Task: estimate the HSE06 result for Si(001)/NiSi(001) heterointerface with N atoms occupying Si sites (1.12×10¹⁴ cm⁻²) (remark: another sort of site lies lower; a nearly equal site gives another shift; the contact is strongly strained; this method puts another site lower; an idealized interface; the same calculation in r2SCAN failed its lab check).
Answer: energy relative to the main interface site (in place of Si, in the third atomic layer of Si) 1.16 eV, energy relative to the main interface site (as an interstitial, in the interface) -0.41 eV, energy relative to the main interface site (in place of Si, in the first atomic layer of Si) -0.10 eV and energy relative to the main interface site (in place of Si, in the interior of NiSi) 4.42 eV

Q: What does r²SCAN+rVV10 give for SiC (F4̄3m)?
A: The calculated band gap is 1.69 eV.
Experimentally, SiC (F-43m) has a band gap of 2.42 eV (cubic).

Q: What does r²SCAN+rVV10 give for ZrSSe/GaTe bilayer?
A: The binding energy is 13.22 meV/Å², the spacing is 3.604 Å and the interface dipole is 0.179 eV.

Q: What does r²SCAN+rVV10 with HSE06 band edges give for a PtIn₂(110) (Fm3̄m)/HfS₂(0001) (P3̄m1) Schottky contact (remark: this method failed a lab check: a barrier's change between two metals on one substrate)?
A: The electron barrier is 0.23 eV and the hole barrier is 1.62 eV.